First-principles data

At the HSEsol level, Ti4Co5Cu (P4/mmm) shows a calculated band gap Eg of 0.00 eV. At the PBEsol level, a (100) slab of Y₂Sc₂AlN₅ (C2/m) (4.7 Å thin film) shows a calculated band gap Eg of 0.00 eV. At the HSE06 level, MgPb₂SnSe₂S₂ (P2₁/m) shows a calculated band gap Eg of 0.77 eV. At the HSE12s level, a (010) slab of In₂GaP₂Sb (Cm) (6.3 Å thin film) shows a calculated band gap Eg of 0.89 eV. At the PBEsol level, Nb₅VMoMn (Amm2) shows a calculated band gap Eg of 0.00 eV. According to HSE03, a (010) slab of Sc₃AlN₄ (Pmmn) (11.1 Å thin film) has a calculated band gap Eg of 1.29 eV. At the HSE06 level, a film with its surfaces parallel to the (110) planes of MgRuGa (roughly 14 Å in thickness, outermost Ga sites occupied by Al) shows a calculated band gap Eg of 0.00 eV. According to r2SCAN+D3(BJ), a sheet of NbTe5 (Cmcm) (1 layer) has a calculated band gap Eg of 0.00 eV.